Computed values

| Crystal | Symmetry | Case | Theory | Remark | Result |
|---|---|---|---|---|---|
| SrFe2HfO6 | P4/mmm | - | GGA-PBE | - | density of electronic states g(E) within roughly 0.2 eV on either side of the Fermi level 0.528 states/eV per atom; spin polarization near E_F -59.39 %; largest atomic spin magnetic moment 1.882 Bohr magnetons |
| SrHfAg2Sb4 | P4mm | at 2 GPa | GGA-PBEsol | - | density of electronic states g(E) within roughly 0.2 eV on either side of the Fermi level 0.400 states/eV per atom |
| GaAlNAs | P3m1 | +2% biaxial strain in the (0001) plane | GGA-PBE | - | density of electronic states g(E) within roughly 0.2 eV on either side of the Fermi level 0.134 states/eV per atom; total energy per atom referenced to zero strain 6.891 meV atom⁻¹; average in-plane stress (tensile positive) 3.108 GPa |
| SrAl4 | I4/mmm, #139 | +3% uniaxial deformation along [001], cell otherwise fixed | GGA-PBE | doubtful | density of electronic states g(E) within roughly 0.2 eV on either side of the Fermi level 0.262 states/eV per atom |
| NbV | Cmmm, #65 | - | r²SCAN | - | density of electronic states g(E) within roughly 0.2 eV on either side of the Fermi level 1.513 states/eV per atom; mean magnitude of the group velocity on the Fermi surface 4.163 10⁵ m/s |
| SbVAs2F2 | P-6m2 | -3% biaxial strain in the (0001) plane | DFT-LDA | - | density of electronic states g(E) within roughly 0.2 eV on either side of the Fermi level 0.366 states/eV per atom |
| bcc Ru | - | - | DFT-LDA | - | density of electronic states g(E) within roughly 0.2 eV on either side of the Fermi level 1.891 states/eV per atom; mean magnitude of the group velocity on the Fermi surface 3.825 10⁵ m/s |
| NbNBr | Pmn21 | - | GGA-PBEsol | - | density of electronic states g(E) within roughly 0.2 eV on either side of the Fermi level 0.443 states/eV per atom |
| 4H hexagonal Ag | - | - | r²SCAN | - | density of electronic states g(E) within roughly 0.2 eV on either side of the Fermi level 0.259 states/eV per atom; mean magnitude of the group velocity on the Fermi surface 14.36 10⁵ m/s |
| La2MoFePb2 | P-4m2 | - | GGA-PBEsol | - | density of electronic states g(E) within roughly 0.2 eV on either side of the Fermi level 1.429 states/eV per atom; spin polarization near E_F -23.74 %; largest atomic spin magnetic moment 2.317 Bohr magnetons |
| RuCoNiSi6 | P3m1, #156 | at 4.5 GPa | GGA-PBE | - | density of electronic states g(E) within roughly 0.2 eV on either side of the Fermi level 0.361 states/eV per atom |
| LaCd4 | I4/mmm, #139 | sheared by +1.8% between the [100] and [001] axes | GGA-PBEsol | - | density of electronic states g(E) within roughly 0.2 eV on either side of the Fermi level 0.737 states/eV per atom; total energy per atom referenced to zero strain 0.664 meV atom⁻¹; tangential stress 0.502 GPa |